First-principles data

formula, case, functional, remark, initial-state ΔBE(O 1s) vs. the O mean in the defect-free film [eV], initial-state chemical shift of the O 1s XPS binding energy from the same atom's defect-free value [eV]
amorphous InGaZnO4, "O atom (bonded to 2 Ga and 1 Zn; 2.80 Å from the defect) at an O vacancy (charge 0; the missing O was bonded to 1 In and 3 Ga; nearest metals Ga at 1.8 Å, Ga at 2.3 Å, Ga at 2.3 Å, In at 2.4 Å and Ga at 3.6 Å)", r2SCAN meta-GGA, not checked against measurements; a learned potential made the glass; it may ionize in a larger cell; with the core hole its sign may differ, -0.15, -0.14